First-principles data

r²SCAN predicts that A-type yttrium sesquioxide [P-3m1] has a calculated minimum vertical gap between the valence and conduction bands of 5.20 eV. In experiments on Y2O3 (cubic, Ia-3), the band gap is 5.6 eV.
r²SCAN with HSE06 band edges gives the point defect O_P in sodium monophosphide [P2_12_12_1] (4a position (0.15, 0.18, 0.12), optimal growth conditions for forming this defect) a formation energy with the Fermi level at midgap of 2.27 eV.